Computed values

| Formula | System | Theory | Remark | Transition level above valence band (+1/0) [eV] |
|---|---|---|---|---|
| bixbyite Y2O3 | complex formed by calcium at the yttrium position and aluminum at the yttrium position | PBE0 | the host may rearrange around Al_Y–Ca_Y(+1) | 1.32 |